{"formula": "monoclinic HfO2", "sg": "P21/c", "case": "Ti on Hf's site next to interstitial H, net spin 0 μB at charge -1 and 1 μB at charge -2, in a metastable form at charge -2", "xc": "HISS", "remark": "one charge is never the lowest (negative U); the pair isn't bound at some charges; such values missed their lab check", "lattice relaxation energy in charge state -1, starting from the relaxed structure of charge state -2 [eV]": 1.74, "lattice relaxation energy in charge state -2, starting from the relaxed structure of charge state -1 [eV]": 1.42}